Simulation summary

baddeleyite-type HfO₂, complex formed by a S-on-O substitution and a C-on-O substitution, charge -2, on the O site with 4 Hf at 2.14 to 2.25 Å and the O site with 3 Hf at 2.04 to 2.14 Å, atom: C with 4 Hf at 2.09 to 2.17 Å and 2 O at 2.61 to 2.69 Å, part of the defect / PBEsol ΔSCF on r²SCAN geometries (remark: such values missed their lab check) / C 1s BE shift referenced to the C_i defect with charge +4 -11.59 eV
gas-phase ion-pair formation e⁻ + PH2Me → PH2⁻ + CH3⁺ + e⁻ / r²SCAN-D4//ωB97X-D3(BJ) (remark: not checked against measurements) / thermochemical reaction threshold ΔE(0 K) 11.77 eV
Ni(CH₂CHCH₂)(CH₂CHCH) adsorbed on Ni-terminated δ-Ni₂Si(100) (axes b < a < c) / optB88-vdW//rev-vdW-DF2 (remark: the same calculation in rev-vdW-DF2 missed its lab check) / formation energy (reference species: Ni(s), CH₄(g), H₂(g)) 4.92 eV
amorphous phase of In-Ga-Zn-O with 1:4:1 cation stoichiometry, Zn atom (bonded to 5 O at 1.91 to 2.41 Å), melt-quench model no. 1, without defects / HSE06 on r²SCAN geometries (remark: such values missed their lab check; a learned potential made the glass; the sign means little, as η is near 1) / zinc-67 quadrupolar coupling C_Q -24.8 MHz
reaction 1/2 [RhCl(PF3)2]2(g) + 4/3 AlH3(N(CH3)3)(g) → RhAl(s) + 1/3 AlCl3(g) + 4/3 N(CH3)3(g) + 2 PF3(g) + 2 H2(g) / CCSD(T) with measured sublimation enthalpies and rev-vdW-DF2's formation energy of the solid / ΔH_298K for the reaction -2.10 eV
Si₂N₂O [Cmc2₁], complex formed by a C-on-N substitution and a C-on-N substitution, charge +1, spin 1/2, about C1 symmetry, nucleus: Si with 1 O at 1.61 Å, 2 N at 1.72 Å and 1 C at 1.87 Å, 1.87 Å from the atom with the most spin / HSE06 (remark: this charge is never the stable one; the isotropic part lacks core polarization) / smallest-magnitude principal value of the ²⁹Si hyperfine tensor 26.3 MHz / intermediate-magnitude principal value of the ²⁹Si hyperfine tensor 27.4 MHz / largest-magnitude principal value of the ²⁹Si hyperfine tensor 31.4 MHz
In-Zn-O in the amorphous phase (In:Zn at. ratio 1:3), O atom (bonded to 1 In and 3 Zn at 1.99 to 2.11 Å), melt-quench model no. 2, without defects / HSE06 on r²SCAN geometries (remark: such values missed their lab check; a learned potential made the glass) / ¹⁷O QCC (C_Q) 1.63 MHz
an extra F atom in amorphous Mo2C, in one cell, at the highest saddle of the easiest endless path, with nearby atoms Mo 2.09, Mo 2.16, Mo 2.20, Mo 2.44, Mo 2.55 Å away / r2SCAN (remark: a learned potential made the glass) / imaginary vibrational frequency of F in the fixed host (lowest of three modes) 136 cm⁻¹ / middle of the three F normal-mode frequencies in a rigid host 356 cm⁻¹ / ν_max of the three F modes (host fixed) 518 cm⁻¹
ring opening of adsorbed cyclo[C(C)CCHCHCH] to adsorbed CCHCHCHCC on the mixed Al/Ni-terminated NiAl(110) surface / harmonic transition-state theory on RPBE//rev-vdW-DF2 / log10(k_1/s⁻¹), forward step, T = 200 °C 8.7 / log10(k_1/s⁻¹), forward step, T = 300 °C 9.6 / log10(k_1/s⁻¹), forward step, T = 400 °C 10.2 / log10 of the reverse rate constant in s⁻¹ at 300 °C 7.8
sapphire (Al₂O₃), complex formed by a N-on-O substitution and a C-on-Al substitution, charge -1, spin 1/2, about C1 symmetry, nucleus: Al with 5 O at 1.87 to 1.99 Å and 1 N at 2.01 Å, 2.87 Å from the atom with the most spin / DD-PBE0 on HSE06 geometries (remark: this charge is never the stable one; the sign means little, as η is near 1) / ²⁷Al C_Q -3.41 MHz
amorphous-phase InGaZnO₄, O atom (neighbours Ga at 1.87 Å (which has 4 O), Zn at 2.09 Å (3 O), In at 2.09 Å (6 O); 3.26 Å from the defect) at an O vacancy (charge 0; the missing O was bonded to 2 Ga and 1 Zn; nearest metals Ga at 2.3 Å, Zn at 2.7 Å, Ga at 3.1 Å, Ga at 3.2 Å and Zn at 3.5 Å) / r²SCAN ΔSCF (remark: not checked against measurements; a learned potential made the glass; includes a lasting rearrangement of the glass) / O 1s binding energy relative to the average for oxygen in the defect-free film -0.14 eV
amorphous phase of In-Ga-Zn-O with 2:2:1 cation stoichiometry, Ga atom (bonded to 5 O; 3.75 Å from the defect) at interstitial H (charge -1; as a hydroxyl; nearest metals In at 2.5 Å, Zn at 2.5 Å, In at 2.9 Å, Zn at 3.0 Å and In at 3.2 Å) / LAK on r²SCAN geometries (remark: such values missed their lab check; a learned potential made the glass; metals trap two of the electrons, and in HSE06 such forms are almost never as stable as charge +1; includes a lasting rearrangement of the glass) / ⁷¹Ga QCC (C_Q) 12.5 MHz
Al2CuMg [Cmcm] / RPBE + Boltzmann transport (remark: the same calculation in r2SCAN missed its lab check) / phonon-limited electrical resistivity along a at 373 K 7.77 μΩ·cm / electron-phonon resistivity at 373 K along [010] 12.0 μΩ·cm / ρ_c(373 K), phonon-limited 7.21 μΩ·cm / direction-averaged phonon-limited resistivity at 373 K 8.55 μΩ·cm
the gas-phase reaction Ti(nPr)(OMe)3 → Ti(OMe)3 + nPr / CCSD(T)//PBE0-D3(BJ) / enthalpy of bond dissociation at 298 K 233.0 kJ/mol
Ba₃Pt₄Al₄ [Cmcm], r2SCAN-relaxed structure, b < a < c / PBEsol + Boltzmann transport with a constant mean free path (remark: the same calculation in r2SCAN missed its lab check) / normal Hall coefficient at 295 K (low field along a, negative for n-type conduction) -4.02 ×10⁻¹⁰ m³/C / low-field Hall coefficient R_0 for H ∥ b at T = 295 K -8.79 ×10⁻¹⁰ m³/C / 295 K low-field ordinary Hall coefficient (B along c, electrons negative, holes positive) 2.67 ×10⁻¹⁰ m³/C / ordinary Hall coefficient R_0 in the weak-field limit at 295 K, averaged over directions (negative for electron-like carriers) -3.38 ×10⁻¹⁰ m³/C
β-Si₃N₄(0001) with 6.0 surface NH₂ and 6.0 surface NH species per square nanometre, reaction N-AlMe2* + NH3 + NH3 → N-AlMe(NH2)* + CH4 + NH3 (co-reactant's ligand exchange; following N-H* + AlMe3 → N-AlMe2* + CH4; the grafted Al is bonded to one N and two NH2 of the surface), A = 1.50 nm² per surface cell / HSE06-D3(BJ)//r²SCAN+rVV10 (remark: not checked against measurements) / energy of co-adsorbing both molecules ahead of reaction (negative when bound) -0.76 eV / E(separated products, best site found) − E(separated reactants) -1.21 eV